Formula; Symmetry; Method; Enthalpy of formation [eV/atom]
NaVOF3; #12; PBE+U; -2.92